First-principles data

* SiO₂, PKA on the O sublattice, 180-atom α-quartz-type supercell at 0 K, primary knock-on atom with 2 bonded Si neighbors, impulse approx. 3° from a PKA→Si bond vector and 3° from the direction toward a bonded neighbor, polar angle 71° from c, Si atom at forward distance 1.6 Å and perpendicular distance 0.1 Å: r2SCAN molecular dynamics (remark: the pseudopotentials are a few % off in the closest collision) maximum PKA displacement at a recoil energy of 46.9 eV 2.55 Å, maximum PKA displacement at a recoil energy of 51.4 eV 4.08 Å
* Si2N2O, recoiling O atom, sinoite structure, axes c < b < a, bonded to 2 Si, 200-atom cell at 0 K, kicked about 3° off the line of one of its bonds, towards that neighbour, 3° from pointing at a bonded neighbour, 84° from the c axis, on a line that passes 0.1 Å from the Si atom 1.6 Å ahead: r2SCAN molecular dynamics maximum PKA displacement at a recoil energy of 35.7 eV 2.45 Å, maximum PKA displacement at a recoil energy of 42.8 eV 2.98 Å
* GaSb [F-43m], recoiling Sb atom, bonded to 4 Ga, 144-atom cell at 0 K, kicked about 3° off [110], 33° from pointing at a bonded neighbour, on a line that passes 0.2 Å from the Sb atom 4.3 Å ahead: r2SCAN molecular dynamics maximum PKA displacement at a recoil energy of 6.91 eV 1.85 Å, maximum PKA displacement at a recoil energy of 8.29 eV 2.14 Å, maximum PKA displacement at a recoil energy of 9.95 eV 2.40 Å, maximum PKA displacement at a recoil energy of 11.9 eV 2.64 Å, maximum PKA displacement at a recoil energy of 14.3 eV 2.91 Å, maximum PKA displacement at a recoil energy of 15.7 eV 3.09 Å
* HfO₂, PKA on the Hf sublattice, baddeleyite-type P2_1/c (a < b < c, β = 99°), 7-fold coordinated by O, 192 atoms, T = 0 K, PKA direction [-0.6 -0.44 1], 25° from the direction toward a bonded neighbour, passing 0.9 Å from the O atom 2.0 Å ahead: r2SCAN molecular dynamics (remark: may be off, as a trajectory didn't conserve energy well) maximum PKA displacement at a recoil energy of 17.2 eV 1.55 Å
* BN [F4̄3m, #216], PKA on the B sublattice, [0.27 -0.77 1] knock-on in a 184-atom cell at 0 K, 4-fold coordinated by N, launched 48° from the vector to a bonded neighbour, initial line of flight passing 0.6 Å from the B atom 2.5 Å ahead: r2SCAN molecular dynamics maximum PKA displacement at a recoil energy of 74 eV 3.84 Å, maximum PKA displacement at a recoil energy of 88.7 eV 4.04 Å, maximum PKA displacement at a recoil energy of 106 eV 6.18 Å, maximum PKA displacement at a recoil energy of 117 eV 7.12 Å, maximum PKA displacement at a recoil energy of 128 eV 7.09 Å
* WS₂, PKA on the W sublattice, 2H, bonded to 6 S, 150-atom periodic cell, 0 K, lattice optimised with r2SCAN+rVV10, four-index PKA direction [-0.32 1 -0.68 -0.47], 16° from the closest bond, path 0.7 Å from the S atom lying 2.3 Å ahead: r2SCAN molecular dynamics maximum PKA displacement at a recoil energy of 6.91 eV 0.86 Å, maximum PKA displacement at a recoil energy of 11.9 eV 1.54 Å, maximum PKA displacement at a recoil energy of 17.2 eV 3.01 Å, maximum PKA displacement at a recoil energy of 18.8 eV 3.42 Å, maximum PKA displacement at a recoil energy of 20.6 eV 3.78 Å
* GaN [P6₃mc, #186], PKA on the Ga sublattice, wurtzite phase, recoil atom with 4 N bonds, 192-atom simulation cell, 0 K, recoil direction [-0.52 1 -0.48 0.13] at 41° to a bonded neighbour, trajectory missing the Ga atom 3.2 Å ahead by 0.5 Å: r2SCAN molecular dynamics maximum PKA displacement at a recoil energy of 11.9 eV 1.70 Å, maximum PKA displacement at a recoil energy of 14.3 eV 1.85 Å, maximum PKA displacement at a recoil energy of 17.2 eV 2.00 Å, maximum PKA displacement at a recoil energy of 20.6 eV 2.15 Å, maximum PKA displacement at a recoil energy of 24.8 eV 2.33 Å, maximum PKA displacement at a recoil energy of 29.7 eV 2.51 Å